DFT results

According to PBEsol, a neutral Be vacancy defect (Vac<sub>Be</sub>) (site 1 of 2) in Mg<sub>2</sub>BeCdS<sub>4</sub> [R3m] (64-atom supercell) has a net spin magnetic moment per cell of 2 Bohr magnetons and a maximum atom-resolved spin moment of 0.325 Bohr magnetons.
According to LDA, RhZnSn [F-43m] has a calculated electronic band gap of 0.0 eV.
According to HSE06, Y3FeAg [P21/m] has a calculated electronic band gap of 0.0 eV.
According to PET-OMAD-S (machine-learned potential), HfPd2Cu [Pmmn] (remark: without LO-TO splitting) has a top zone-centre optical mode of 204 cm^-1.
According to r2SCAN+rVV10, a (001)-oriented Ru<sub>2</sub>Si surface [C2/m] (d<sub>slab</sub> = 10.8 Å) has a work function φ of 4.7 eV.
According to PBEsol, a (110)-oriented film of Ru<sub>2</sub>CoCuAl<sub>4</sub> (~8 Å thick) has a work function φ of 4.8 eV.
At the HSEsol level, a 2D sheet of ZrNbTe<sub>4</sub> [C2/m] (thickness 1 layer) shows a calculated electronic band gap of 0.0 eV.
At the HSE06 level, a neutral La interstitial in La3FeGa3Ge2 [P31m] (27-atom cell) shows a DOS near E<sub>F</sub> (about ±0.4 eV) of 0.372 states/eV per atom.
According to PBEsol, a (11-20)-oriented CoCu<sub>2</sub>Al<sub>4</sub> surface [R-3m] (d<sub>slab</sub> = 5.5 Å) (remark: doubtful) has a spin polarisation near the Fermi level of -19.37 %.
According to r2SCAN, a Sn substitutional on P (Sn<sub>P</sub>) (site 3 of 3) in In<sub>7</sub>NP<sub>6</sub> [Cm] (1 out of 12) has a length of lattice vector a of 7.127 Å, a length of lattice vector b of 29.03 Å, a length of lattice vector c of 4.057 Å, a mean dopant-site bond length (CN = 4) of 2.774 Å and a per-atom volume change ΔV/V<sub>0</sub> of 2.366 %.
At the r2SCAN level, a neutral Ca-on-Sb antisite in Ca2BiSbO6 [R3] (40-atom cell) shows a mean outward NN displacement Δr around the defect of 0.262 Å and a max. displacement of host atoms of 0.364 Å.
At the r2SCAN level, AlGa<sub>3</sub>S<sub>2</sub>Se<sub>4</sub> [P1] shows a K<sub>0</sub> of 34 GPa.
According to r2SCAN+rVV10, a 2D sheet of Ge<sub>2</sub>AlTaO<sub>6</sub> [R3] (thickness 1 layer) has a conduction band minimum below the vacuum level of 3.0 eV.
According to r2SCAN+SOC, an In substitutional on Ga (In<sub>Ga</sub>) in Sc<sub>3</sub>GaO [P6<sub>3</sub>/mmc] (1 out of 6) has a DOS near E<sub>F</sub> (about ±0.4 eV) of 0.779 states/eV per atom.
At the LDA level, a (110)-oriented MnIrCoAl surface [F-43m] (d<sub>slab</sub> = 10.3 Å) (remark: doubtful: it includes the strain energy of another functional's geometry) shows a surface energy per unit area of 2.6 J m-2.
According to HSE06, Hf<sub>2</sub>NbGa [P4/mmm] (remark: doubtful: it includes the strain energy of another functional's geometry) has a formation energy from the elements of -0.2 eV atom⁻¹.
At the r2SCAN level, a (101)-oriented cristobalite silica surface [P4<sub>1</sub>2<sub>1</sub>2] (d<sub>slab</sub> = 8.2 Å) shows a surface energy per unit area of 1.2 J m-2. As measured, SiO2 (phase not stated) has a mean surface energy of 0.287 J/m².
At the r2SCAN level, a neutral Ca vacancy defect (Vac<sub>Ca</sub>) (site 2 of 3) in Ca<sub>5</sub>Y<sub>3</sub>S<sub>8</sub> [R-3m] (32-atom supercell) shows a mean outward NN displacement Δr around the defect of 0.039 Å and a max. displacement of host atoms of 0.063 Å.
At the r2SCAN+D3(BJ) level, a Cd substitutional on In (Cd<sub>In</sub>) in InGa<sub>7</sub>Se<sub>6</sub>S<sub>2</sub> [P3m1] (1 out of 4) (remark: doubtful) shows a net spin magnetic moment per cell of 0.333 Bohr magnetons and a maximum atom-resolved spin moment of 0.018 Bohr magnetons.
At the PBEsol level, a neutral Ir vacancy in C15 ScIr2 [Fd-3m] (24-atom cell, Ir-rich) shows a defect formation energy of 2.1 eV.
According to TM, W<sub>2</sub>Al<sub>3</sub>Ge [Amm2] (remark: doubtful: it includes the strain energy of another functional's geometry) has a formation energy from the elements of 0.0 eV atom⁻¹.
According to PBEsol, Mo substituting for V in VRu2Si [P4/mmm] (1 in 8) has a net spin magnetic moment per cell of 3.859 Bohr magnetons and a maximum atom-resolved spin moment of 0.718 Bohr magnetons.
At the r2SCAN level, a neutral O interstitial (O<sub>i</sub>) in Sn<sub>4</sub>GeSi<sub>9</sub> [Cm] (42-atom supercell) shows a max. displacement of host atoms of 1.704 Å.
According to MACE-MPA-0 (machine-learned potential), neutral Mo on the Se site (site 4 of 4) in WTiMo2Se8 [Imm2] (24-atom supercell, elemental reference states) (remark: doubtful: it includes the strain energy of another functional's geometry) has a defect formation energy of 3.6 eV.
According to AM05, MgWSe<sub>4</sub> [P2/c] has a formation energy from the elements of -0.4 eV atom⁻¹.
According to r2SCAN, a (101)-oriented MnFe<sub>2</sub>Al<sub>3</sub> surface [P4/mmm] (d<sub>slab</sub> = 5.4 Å) has a magnetic moment of 1.4 Bohr magnetons per atom.
At the HSE06 level, a (001)-oriented La<sub>2</sub>Au surface [Pnma] (d<sub>slab</sub> = 14.1 Å) shows a calculated electronic band gap of 0.0 eV.
At the SG4 level, a (010)-oriented TiNbMo<sub>4</sub> surface [Cmmm] (d<sub>slab</sub> = 14.3 Å) (remark: doubtful) shows a DOS near E<sub>F</sub> (about ±0.2 eV) of 1.193 states/eV per atom.
At the BLYP level, a neutral O vacancy defect (Vac<sub>O</sub>) in YAlO<sub>2</sub>S [P4mm] (40-atom supercell, referenced to the pure elements) (remark: doubtful: it includes the strain energy of another functional's geometry) shows a defect formation energy of 6.2 eV.
At the r2SCAN level, Sr<sub>2</sub>Au<sub>4</sub>CuSi<sub>3</sub> [P-4m2] shows a length of lattice vector a of 4.422 Å and a length of lattice vector c of 10.15 Å.
At the HSE06 level, neutral As on the Al site (As<sub>Al</sub>) in In<sub>3</sub>AlAs<sub>3</sub>Sb [Pm] (32-atom supercell) shows a calculated max. energy gap near E<sub>F</sub> of 0.837 eV and a calculated ε(lowest unoccupied) − ε(highest occupied) of 0.837 eV.
According to PBEsol, a neutral Hf vacancy defect (Vac<sub>Hf</sub>) (next to 1 Cu and 7 Zn) in Hf<sub>6</sub>CuZn<sub>5</sub> [C2/m] (24-atom supercell) has a DOS near E<sub>F</sub> (about ±0.4 eV) of 0.849 states/eV per atom.